Formula	Case	Theory	Remark	Hf 4f XPS binding energy shift from the pristine host (initial-state approximation, one atom 3.1 Å away from the defect center) [eV]
baddeleyite-type HfO2	complex formed by Lu replacing Hf and Ti replacing Hf, charge state -1	DFT (r2SCAN)	such values missed their lab check, which had only other elements	-0.16